| Crystal | Symmetry | Case | measured | Method | Remark | Result |
|---|---|---|---|---|---|---|
| TaHf₃CN₃ | No. 156 | - | - | PBEsol | - | elastic stiffness constant C33 576.2 GPa; elastic stiffness constant C44 126.3 GPa; Poisson's ratio νH in the Hill approximation 0.253; isotropic aggregate VP 6.001 km s⁻¹; speed of sound (shear waves, polycrystal) 3.450 km s⁻¹; Debye temperature from elastic constants 507.8 K |
| ZnCs₂F₅ | No. 123 | - | - | MACE-MPA-0 (machine-learned potential) | - | V/N 24.8 Å^3/atom |
| Be₂Si₂P₃Bi | No. 5 | - | - | PBEsol | - | G_Hill 57.46 GPa; E_Hill 140.1 GPa; Poisson's ratio νH in the Hill approximation 0.219; isotropic aggregate VP 6.163 km s⁻¹; speed of sound (shear waves, polycrystal) 3.696 km s⁻¹ |
| Fe3Pt3Sb2As | P-6 | on the lattice of Fe3Ni3Sb2As | - | r²SCAN | - | net magnetization 0.86 μB/atom |
| Ti2Pd2GeSi | R3m | - | - | WC | - | V/N 16.8 Å^3/atom |
| calcium zirconium trioxide (CaZrO₃) | No. 161 | - | CaZrO3 (Pnma): Young's modulus 180 GPa (ceramic) | PBEsol | - | G_Hill 75.44 GPa; E_Hill 194.5 GPa; elastic stiffness constant C11 285.6 GPa; elastic stiffness constant C12 126.7 GPa; elastic stiffness constant C13 97.90 GPa |
| C₅Ge₃Si₂ | No. 160 | - | - | GFN1-xTB (tight binding) | doubtful: it relaxed to a cell whose proportions differ from the given one's by over 8% | V/N 12.4 Å^3/atom |
| HgCd4SeTe4 | R3m | +1.5% biaxial strain in the (0001) plane, other dimensions held | - | Stillinger-Weber (force field) | - | lowest zone-center optical phonon frequency (negative if imaginary) 28.17 1/cm |
| Ta₃ZrSi₄Te₄ | No. 107 | ε_biax = +2.4% in the (001) plane, all other strains zero | - | GAM | - | theoretical energy gap 0.00 eV |
| GeSi₅C₂ | No. 25 | +2.4% axial strain in the [100] direction | - | GFN1-xTB (tight binding) | - | lowest zone-center optical phonon frequency (negative if imaginary) 102.9 1/cm |
| AlGa₃P₂As₂ | No. 8 | - | - | PBEsol | - | ω_max(Γ) of the simulation cell 426.8 1/cm |
| PtS₂Cl₆ | No. 2 | pressure: 2 GPa | - | rVV10 | without LO-TO splitting | ω_max(Γ) 450 1/cm |
| Sn₃FeMn₂ | No. 65 | - | - | PBEsol | - | isotropic aggregate VP 5.162 km s⁻¹; speed of sound (shear waves, polycrystal) 2.970 km s⁻¹; Debye temperature from elastic constants 377.7 K |
| ScLuO₂S | No. 99 | - | - | PBEsol | - | G_Hill 33.33 GPa; E_Hill 90.66 GPa; elastic stiffness constant C11 199.0 GPa; elastic stiffness constant C12 64.90 GPa; elastic stiffness constant C13 70.01 GPa |
| Sn₂Ge₂PAs₃ | No. 5 | - | - | r²SCAN | - | average DOS within approximately ±0.2 eV of the Fermi level 0.255 states/eV per atom |
| MgCd₂SeTe₂ | No. 5 | - | - | optPBE-vdW | - | ΔHf -0.56 eV per atom |
| Na₂K₂OSe | No. 99 | - | - | PBEsol | - | ω_max(Γ) of the simulation cell 281.6 1/cm |
| CuIrSr₂N₂ | No. 47 | - | - | HSE06 | - | ΔHf -0.49 eV per atom |
| ScSbSe | No. 129 | +4.5% axial strain in the [001] direction | - | r²SCAN | without LO-TO splitting | ω_max(Γ) 250 1/cm |
| ZnMgO₂ | No. 160 | pressure: 4 GPa | Mg0.5Zn0.5O (alloy): band gap 4.5 eV (film) | HSE06 | - | theoretical energy gap 3.35 eV |
| Ti₃Sc | No. 194 | - | - | PBEsol | - | V/N 18.1 Å^3/atom |
| AuPt | No. 129 | - | - | PBEsol | - | bulk resistivity × MFP, basal plane 6.947 10⁻¹⁶ Ω m²; ρλ along the c-axis 11.01 10⁻¹⁶ Ω m²; ΔE relative to the CuPt-type structure 3.54 meV per atom |
| NbTa2Mo | F-43m | - | - | r²SCAN | - | theoretical energy gap 0.00 eV |
| CsK2Cu3As2 | R-3m | - | - | r2SCAN+rVV10 | - | mh* (harmonic average over directions) 0.649 m_e; excess enthalpy over a mechanical mixture of R3̄m K₃Cu₃As₂ and R3̄m Cs₃Cu₃As₂ -21.15 meV per atom |